LDA predicts that tetragonal Sr<sub>2</sub>CaMgO<sub>4</sub> (space group I-4m2) (remark: doubtful: it includes the strain energy of another functional's geometry) has an energy of mixing from SrCaO2 and SrMgO2 in the I41/amd structure of 24.97 meV/atom.